First-principles data

According to r2SCAN meta-GGA, the La-Ni-Al compound LaNiAl (C2/m, No. 12) has an electronic density of states near the Fermi level (within about 0.2 eV) of 0.455 states/eV per atom.